* glassy InGaZnO4, O atom (bonded to 2 Ga and 1 Zn at 1.83 to 2.00 Å), pristine structure from quench run 3: r²SCAN with semicore states (remark: such values missed their lab check; a learned potential made the glass) ¹⁷O quadrupolar coupling constant C_Q 6.22 MHz